Computed values

When Ba3 Mo1 O6 (space group C2/m) (+4.5% [100]/[010] shear strain) is calculated with r2SCAN, the hole conductivity effective mass (directional harmonic mean) is 1.882 mₑ, the energy relative to the unstrained structure is 0.990 meV per atom and the tangential stress is 0.481 GPa. When Sr2Ca2Sb2Se (space group I4/mmm) (on the lattice of Sr2Ca2Sb2S) is calculated with rSCAN, the hole conductivity effective mass (directional harmonic mean) is 0.399 mₑ.